According to DFT-r2SCAN, orthorhombic rubidium gallium phosphide (Rb<sub>3</sub>GaP<sub>2</sub>) (space group Ibam, #72) has a r2SCAN gap without the coupling of 0.95 eV.

According to DFT-r2SCAN, triclinic BaSiB<sub>2</sub>Se<sub>6</sub> (space group P1, #1) has an elastic constant (C11) of 95.2 GPa, an elastic constant (C12) of 16.3 GPa, an elastic constant (C13) of 22.8 GPa, an elastic constant (C22) of 90.8 GPa, an elastic constant (C23) of 13.8 GPa and an elastic constant (C33) of 82.2 GPa.

According to r2SCAN+U, YCrWO6 (space group P-31c) has an energy above hull of 36 meV/atom and a density of 6.38 g/cm³.

At the r2SCAN+rVV10 level, monoclinic strontium rhodium antimonide (Sr<sub>2</sub>RhSb<sub>2</sub>) (space group C2/m, #12) shows a nearest neighbours (Rh–Sb) of 2.60 Å and a nearest neighbours (Sr–Sb) of 3.26 Å.

At the DFT-r2SCAN level, triclinic Lu<sub>4</sub>B<sub>3</sub>C<sub>4</sub> (space group P-1, #2) shows a mean Bader charge (Lu) of 1.82 e, a mean Bader charge (B) of 0.74 e and a mean Bader charge (C) of -2.38 e.

At the r2SCAN+rVV10 level, monoclinic zinc indium chloride (ZnIn<sub>2</sub>Cl<sub>4</sub>) (space group P2<sub>1</sub>/m, #11) shows a volume of 27.6 Å³ per atom.

According to DFT-r2SCAN, orthorhombic La-Au-Zn compound La<sub>2</sub>Au<sub>3</sub>Zn (space group Fmmm, #69) has a nearest neighbours (Au–Zn) of 2.58 Å and a nearest neighbours (La–Au) of 3.25 Å.

At the DFT-HSE06 level, monoclinic C<sub>4</sub>H<sub>12</sub>N<sub>6</sub>NiS<sub>2</sub> (space group P2<sub>1</sub>/c, #14) shows a calculated least direct gap of 3.80 eV and a calculated band gap with spin-orbit coupling of 3.60 eV.

According to DFT-r2SCAN, rhombohedral cesium chromium plutonium oxide (Cs<sub>2</sub>CrPu<sub>3</sub>O<sub>12</sub>) (space group R-3m, #166) has a formation energy of -2.50 eV per atom.

According to DFT-r2SCAN, orthorhombic Sr-Ru-In compound SrRuIn<sub>4</sub> (space group Pmma, #51) has a mean interband ε2 from 800 to 2500 nm of 22.

At the DFT-r2SCAN level, tetragonal V-Ga-Al compound VGaAl<sub>2</sub> (space group I4/mmm, #139) shows a quadrupole coupling size (Ga) of 42.9 MHz, a highest NQR line (Ga) of 21.4 MHz, a field gradient Vzz (Al) of -0.26 ×10²¹ V/m², a field gradient's asymmetry (Al) of 0.00, a quadrupole coupling size (Al) of 0.928 MHz and a highest NQR line (Al) of 0.278 MHz.

According to r2SCAN+U, rhombohedral Rb<sub>2</sub>Ni(CO<sub>3</sub>)<sub>2</sub> (space group R-3m, #166) has an electron density of states mass of 7.5 m_e, an effective density of conduction states at 300 K of 5.2e+20 per cm³, a distance to the next conduction band of its spin of 0.18 eV, a hole mass of 2.2 m_e, a hole density of states mass of 3.6 m_e and an effective density of valence states at 300 K of 1.7e+20 per cm³.

According to DFT-r2SCAN, rhombohedral Ca-Sc-Rh compound Ca<sub>3</sub>ScRh<sub>8</sub> (space group R3m, #160) has an interband ε2 (3 eV) of 12 and an interband ε2 (5 eV) of 5.7.

At the r2SCAN+rVV10 level, monoclinic La<sub>6</sub>SbAs<sub>5</sub> (space group C2/m, #12) shows an absorption of a small sphere in water (400 to 700 nm) of 10 μm²/μm³ and an absorption of a small sphere in water (700 to 1350 nm) of 4.6 μm²/μm³.

According to DFT-r2SCAN, monoclinic cobalt palladium telluride (CoPd<sub>2</sub>Te<sub>4</sub>) (space group C2/m, #12) has a field gradient Vzz (Co) of -4.05 ×10²¹ V/m², a field gradient's asymmetry (Co) of 0.31, a quadrupole coupling size (Co) of 41.1 MHz, a highest NQR line (Co) of 8.73 MHz, a field gradient Vzz (Pd) of 0.60 ×10²¹ V/m² and a field gradient's asymmetry (Pd) of 0.89.

At the DFT-r2SCAN level, orthorhombic rubidium palladium neptunium sulfide (RbPdNp<sub>2</sub>S<sub>4</sub>) (space group Cmcm, #63) shows a plasma frequency of 0.74 eV, a rms Fermi velocity of 1.59 ×10⁵ m/s, a resistivity times mean free path of 159 ×10⁻¹⁶ Ω m², a lowest plasma frequency of 0.21 eV, a highest plasma frequency of 0.93 eV and a resistivity times mean free path along best axis of 111 ×10⁻¹⁶ Ω m².

According to DFT-r2SCAN, tetragonal yttrium zinc germanide (YZnGe<sub>2</sub>) (space group I4/mmm, #139) has a states at the Fermi level of 0.29 per eV per atom.

At the r2SCAN+rVV10 shifted to the HSE06 gap level, C14H8ClCuN5O4 (space group Cc) shows a refractive index at 589 nm (at 58° from a) of 1.57, a refractive index at 589 nm (along b) of 1.94 and a refractive index at 589 nm (at 27° from c) of 2.06.

At the r2SCAN+rVV10 level, triclinic C<sub>9</sub>H<sub>9</sub>NO<sub>2</sub> (space group P-1, #2) shows a nearest neighbours (H–N) of 1.01 Å, a nearest neighbours (C–H) of 1.08 Å, a nearest neighbours (C–O) of 1.23 Å and a nearest neighbours (C–C) of 1.38 Å.

According to DFT-r2SCAN, TaNb2W3Mo6 (space group Immm) has a states at Fermi level with spin-orbit coupling of 0.47 per eV per atom.

At the DFT-r2SCAN level, SrLaPd2P2 (space group P63/mmc) shows a field gradient Vzz (Sr) of -3.04 ×10²¹ V/m², a field gradient's asymmetry (Sr) of 0.00, a quadrupole coupling size (Sr) of 22.4 MHz, a highest NQR line (Sr) of 3.74 MHz, a field gradient Vzz (La) of -5.11 ×10²¹ V/m² and a field gradient's asymmetry (La) of 0.00.

According to DFT-r2SCAN, cubic barium scandium iridium oxide (Ba<sub>2</sub>ScIrO<sub>6</sub>) (space group Fm-3m, #225) has an elastic constant (C11) of 298 GPa, an elastic constant (C12) of 97.1 GPa and an elastic constant (C44) of 87.7 GPa.

According to DFT-r2SCAN, orthorhombic scandium ruthenium boride (ScRu<sub>2</sub>B<sub>3</sub>) (space group Cmcm, #63) has a states at the Fermi level of 0.25 per eV per atom.

At the r2SCAN+U level, MgMoF5 (space group P21/c) shows a mean Bader charge (Mg) of 1.81 e, a mean Bader charge (Mo) of 2.21 e and a mean Bader charge (F) of -0.80 e.